Task: estimate the HLE16 result for NaLiZrSe3 (C2/m).
Answer: direction-averaged optical dielectric constant 6.624 and directionally averaged long-wavelength refractive index 2.574

Q: What does PET-OMat-S (machine-learned potential) give for ZrTiAs2 (R-3m)?
A: The volume is 19.0 Å^3/atom.

Q: What does HISS+SOC give for AgGaCl3Br (P1)?
A: The calculated minimum vertical band gap is 5.259 eV.

Task: estimate the PBEsol result for ScPdNiGa (F-43m) (on the lattice of TiPdNiGa).
Answer: DOS near EF (about ±0.2 eV) 0.518 states/eV per atom, ⟨vF⟩ 5.431 10⁵ m/s and max. atomic spin moment ms 0.000 μB

Q: What does HSE06 give for W5VN6 (P-6m2)?
A: The DOS near EF (about ±0.4 eV) is 0.399 states/eV per atom.

Q: What does LDA give for BaAg2GaGe (I4mm)?
A: The formation energy is -0.40 eV/atom.

Task: estimate the PBEsol result for Cu3In (Pm-3m) (constrained to the Cu3Al lattice).
Answer: λe-ph 0.214 and mean free path le of conduction electrons at 300 K 23.19 nm

Q: What does SOGGA give for KNaYScSe4 (P2/m)?
A: The calculated E_gap is 1.45 eV.

Task: estimate the PET-OMat-S (machine-learned potential) result for In2NAs (P3m1).
Answer: volume 22.3 Å^3/atom

Q: What does PET-MAD-S 1.6 (machine-learned potential) give for BaInGa3 (I-4m2)?
A: The C44 is 36.14 GPa, the Voigt-Reuss-Hill Poisson ratio ν_VRH is 0.244, the polycrystalline longitudinal elastic wave velocity vl is 3.653 km s⁻¹, the polycrystalline transverse sound velocity is 2.124 km s⁻¹ and the Debye temperature ΘD from the average sound velocity is 242.7 K.

Q: What does r2SCAN give for ZnInSn (P4/nmm)?
A: The formation energy is 0.19 eV/atom.

Experimentally, unstrained Ta0.6W0.4 (alloy, Im-3m) has a resistivity of 31 μΩ cm (polycrystal, powder metallurgy, read from smoothed curve).
Task: estimate the r2SCAN result for Ta3W2 (I4/mmm) (constrained to the Ta3Nb2 lattice).
Answer: intrinsic resistivity at 300 K 14.0 μΩ cm

Task: estimate the PBEsol result for rock-salt ScP.
Answer: Voigt-Reuss-Hill Poisson ratio ν_VRH 0.236, polycrystalline longitudinal elastic wave velocity vl 7.441 km s⁻¹, polycrystalline transverse sound velocity 4.373 km s⁻¹ and Debye temperature ΘD from the average sound velocity 550.0 K

Q: What does PBEsol give for Nb6CN5 (Amm2) (remark: without LO-TO splitting)?
A: The highest-frequency Γ mode without LO–TO splitting is 738 cm⁻¹.

Q: What does HSE06 give for V2Se5 (C2/c) (remark: doubtful)?
A: The formation energy is -0.78 eV/atom.

Task: estimate the BLYP+U result for HfTiN2O (I4mm).
Answer: lowest ω_opt(Γ) (< 0 if imaginary) 174.7 cm⁻¹, direction-averaged optical dielectric constant 6.505 and directionally averaged long-wavelength refractive index 2.550